Simulation summary

transition-state theory on HSE06-D3(BJ)//r2SCAN+rVV10 gives the reaction N-H* + NiCp2 → N-Ni(C5H5)* + CpH (first ligand exchange) on β-Si3N4 (0001) surface with NH2 and NH densities of 6.0 and 6.0 nm⁻², respectively (1.50 nm² surface cell) (remark: r2SCAN+rVV10 missed its lab check on barriers; a second program differs on some of this step's energies) a log10 of the surface reaction rate constant in s⁻¹, starting from the adsorbed state, at 100 °C of -8.7, a log10 of the surface reaction rate constant in s⁻¹, starting from the adsorbed state, at 200 °C of -4.2, a log10 of the surface reaction rate constant in s⁻¹, starting from the adsorbed state, at 300 °C of -1.2 and a log10 of the surface reaction rate constant in s⁻¹, starting from the adsorbed state, at 400 °C of 0.8.
transition-state theory on HSE06-D3(BJ)//r2SCAN+rVV10 with a ωB97M-V cluster correction gives the etch step (*O)Si(OH)3 + H2O(g) + H2O(g) → *OH + H2O(g) + Si(OH)4(g) (H2O breaking the last Si-O back bond, with a second H2O as the proton's relay; once the site has reacted with 2 H2O) on a-SiO2 (1.4 free OH nm⁻²) (four-coordinate Si site, Si-O = 1.62/1.63/1.63/1.64 Å in the initial state, 1.64 Å bond dissociates, 1.45 nm² periodic cell) (remark: r2SCAN+rVV10 missed its lab check on barriers; a higher saddle may lie on the way; one patch of a glass that a learned potential made; one site of one small amorphous model; the barrier may be largely the molecule's release from another site; the products lie above the transition state; the surface is metastable, as it has a lower form) a log10 k (k in s⁻¹, reaction from the adsorbed state, 25 °C) of -25.5, a log10 k (k in s⁻¹, reaction from the adsorbed state, 250 °C) of -8.9 and a log10 k (k in s⁻¹, reaction from the adsorbed state, 600 °C) of -0.1.
transition-state theory on r2SCAN+rVV10 predicts that the reaction SiH3* → SiH2* + H* (decomposition of an adsorbed fragment; the group's H moves to a surface Ge atom that is three or more bonds from its site, and its Si atom bonds to a surface Ge atom that is two bonds from its site) at the two atoms of one dimer (Ge-SiH3 and Ge-H) on otherwise clean Ge(001)-2×1, strained by −3.0% in its plane (2.41 nm² cell) (remark: this method missed its lab check on barriers; a lower path may exist; a state with two lone dangling bonds may have a lower, spin-polarized form) has a log10[k(300 °C)/s⁻¹] of -0.8, a log10[k(400 °C)/s⁻¹] of 1.1 and a log10[k(500 °C)/s⁻¹] of 2.6.
transition-state theory on RPBE//r2SCAN+rVV10 predicts that the reaction SiH2CH3* + H* → SiH2* + CH4(g) (elimination from an adsorbed fragment; the group's CH3 leaves with the other site's H) at two neighbouring rebonded atoms at a step's foot (Si-SiH2CH3 and Si-H) on otherwise H-saturated Si(001)(2×1) containing rebonded SB steps (4.73 nm² surface cell) (remark: not checked against measurements) has a log₁₀ of the first-order rate constant for crossing the barrier from the start of the path, in s⁻¹, at 400 °C of -8.5, a log₁₀ of the first-order rate constant for crossing the barrier from the start of the path, in s⁻¹, at 600 °C of -3.6, a log₁₀ of the first-order rate constant for crossing the barrier from the start of the path, in s⁻¹, at 800 °C of -0.5 and a log₁₀ of the first-order rate constant for crossing the barrier from the start of the path, in s⁻¹, at 1000 °C of 1.6.